1. Be2As2O7 in Pm, No. 6: r2SCAN+rVV10 E_form -1.89 eV per atom